{"compound": "Y2BiO2", "space_group": "No. 139", "method": "r2SCAN meta-GGA", "elastic constant (C11) [GPa]": 146, "elastic constant (C12) [GPa]": 72.0, "elastic constant (C13) [GPa]": 35.7, "elastic constant (C33) [GPa]": 119, "elastic constant (C44) [GPa]": 22.4, "elastic constant (C66) [GPa]": 62.1}
{"compound": "Sc2TaRu3", "space_group": "No. 65", "method": "r2SCAN meta-GGA", "elastic constant (C11) [GPa]": 309, "elastic constant (C12) [GPa]": 148, "elastic constant (C13) [GPa]": 99.5, "elastic constant (C22) [GPa]": 309, "elastic constant (C23) [GPa]": 108, "elastic constant (C33) [GPa]": 379}
{"compound": "C10H15CaNO9P2", "space_group": "No. 2", "method": "r2SCAN+rVV10", "elastic constant (C24) [GPa]": 3.3, "elastic constant (C25) [GPa]": 3.4, "elastic constant (C26) [GPa]": 4.4, "elastic constant (C34) [GPa]": -3.5, "elastic constant (C35) [GPa]": 18.2, "elastic constant (C36) [GPa]": -6.6}
{"compound": "Sc2GaN", "space_group": "R-3m", "method": "r2SCAN meta-GGA", "elastic constant (C11) [GPa]": 232, "elastic constant (C12) [GPa]": 63.4, "elastic constant (C13) [GPa]": 62.3, "elastic constant (C33) [GPa]": 218, "elastic constant (C44) [GPa]": 78.6, "elastic constant (C14) [GPa]": 27.8}